optPBE-vdW gives monoclinic MnBSi (P2₁/m, #11) (remark: doubtful: it includes the strain energy of another functional's geometry) a formation energy of -0.29 eV atom⁻¹.